First-principles data

Pt2PaCsSb2 (P-3m1, #164); r2SCAN+rVV10; imaginary part of the interband dielectric function at 3 eV 9.6; imaginary part of the interband dielectric function at 5 eV 8.3
In3Au2RhMg3 (P-62m, #189); r²SCAN; imaginary part of the interband dielectric function at 0.5 eV 91; imaginary part of the interband dielectric function at 0.75 eV 52; imaginary part of the interband dielectric function at 1 eV 39; imaginary part of the interband dielectric function at 1.25 eV 32; imaginary part of the interband dielectric function at 1.5 eV 28; imaginary part of the interband dielectric function at 2 eV 13
CuPd4La2Si3 (P-4m2, #115); r²SCAN; imaginary part of the interband dielectric function at 0.5 eV 79; imaginary part of the interband dielectric function at 0.75 eV 49; imaginary part of the interband dielectric function at 1 eV 22; imaginary part of the interband dielectric function at 1.25 eV 19; imaginary part of the interband dielectric function at 1.5 eV 16; imaginary part of the interband dielectric function at 2 eV 10
SrNiRhCu (R3m); r²SCAN; imaginary part of the interband dielectric function at 3 eV 10; imaginary part of the interband dielectric function at 5 eV 4.2
Ti8CN4 (R-3m, #166); r²SCAN; imaginary part of the interband dielectric function at 0.5 eV 39; imaginary part of the interband dielectric function at 0.75 eV 49; imaginary part of the interband dielectric function at 1 eV 37; imaginary part of the interband dielectric function at 1.25 eV 25; imaginary part of the interband dielectric function at 1.5 eV 22; imaginary part of the interband dielectric function at 2 eV 20
Ga5Rh4Y2 (Fmmm, #69); r²SCAN; imaginary part of the interband dielectric function at 0.5 eV 73; imaginary part of the interband dielectric function at 0.75 eV 43; imaginary part of the interband dielectric function at 1 eV 23; imaginary part of the interband dielectric function at 1.25 eV 22; imaginary part of the interband dielectric function at 1.5 eV 22; imaginary part of the interband dielectric function at 2 eV 17
Bi4SeS2 (R-3m, #166); r2SCAN+rVV10; imaginary part of the interband dielectric function at 0.5 eV 28; imaginary part of the interband dielectric function at 0.75 eV 24; imaginary part of the interband dielectric function at 1 eV 20; imaginary part of the interband dielectric function at 1.25 eV 17; imaginary part of the interband dielectric function at 1.5 eV 15; imaginary part of the interband dielectric function at 2 eV 13
W2V3Nb (Cmmm, #65); r²SCAN; imaginary part of the interband dielectric function at 0.5 eV 60; imaginary part of the interband dielectric function at 0.75 eV 23; imaginary part of the interband dielectric function at 1 eV 19; imaginary part of the interband dielectric function at 1.25 eV 22; imaginary part of the interband dielectric function at 1.5 eV 21; imaginary part of the interband dielectric function at 2 eV 26
Pt3PdLa4 (Pmm2, #25); r²SCAN; imaginary part of the interband dielectric function at 3 eV 14; imaginary part of the interband dielectric function at 5 eV 8.6
Pt2Ba6NBr3 (C2/m, #12); r2SCAN+rVV10; imaginary part of the interband dielectric function at 0.5 eV 27; imaginary part of the interband dielectric function at 0.75 eV 5.3; imaginary part of the interband dielectric function at 1 eV 2.9; imaginary part of the interband dielectric function at 1.25 eV 1.8; imaginary part of the interband dielectric function at 1.5 eV 1.3; imaginary part of the interband dielectric function at 2 eV 0.96
Sn12Ni4Y (Im-3, #204); r²SCAN; imaginary part of the interband dielectric function at 0.5 eV 111; imaginary part of the interband dielectric function at 0.75 eV 67; imaginary part of the interband dielectric function at 1 eV 51; imaginary part of the interband dielectric function at 1.25 eV 54; imaginary part of the interband dielectric function at 1.5 eV 42; imaginary part of the interband dielectric function at 2 eV 33
Al2CuMo (Cmmm, #65); r²SCAN; imaginary part of the interband dielectric function at 3 eV 13; imaginary part of the interband dielectric function at 5 eV 12
RhGeO4 (I41md, #109); r²SCAN; imaginary part of the interband dielectric function at 3 eV 2.7; imaginary part of the interband dielectric function at 5 eV 6.7
Ga3Ni (Pnma, #62); r²SCAN; imaginary part of the interband dielectric function at 0.5 eV 55; imaginary part of the interband dielectric function at 0.75 eV 38; imaginary part of the interband dielectric function at 1 eV 36; imaginary part of the interband dielectric function at 1.25 eV 38; imaginary part of the interband dielectric function at 1.5 eV 37; imaginary part of the interband dielectric function at 2 eV 31
MnW2VB4 (Pmm2, #25); r²SCAN; imaginary part of the interband dielectric function at 3 eV 15; imaginary part of the interband dielectric function at 5 eV 12
Zr5W (Cm); r²SCAN; imaginary part of the interband dielectric function at 3 eV 16; imaginary part of the interband dielectric function at 5 eV 11